DFT results

Calculations on B2 AlSc in #221 with DFT (r2SCAN) yield an rms Fermi velocity of 5.25 10⁵ m/s.
With DFT (r2SCAN), we obtain for Mg2NaRbF6 in #25 a total (electronic + ionic) dielectric constant of 13.1.